DFT results

formula; symmetry; system; method; V/N [Å^3/atom]
Li2Ag2Sn2Sb3As; Fmm2; -0.8% biaxial strain in the (100) plane; DFT (PBE); 27.0
Ce1 Cu2 Ge2; I4/mmm, tetragonal; +2.25% (001) biaxial strain; PET-OMat-S (machine-learned potential); 18.0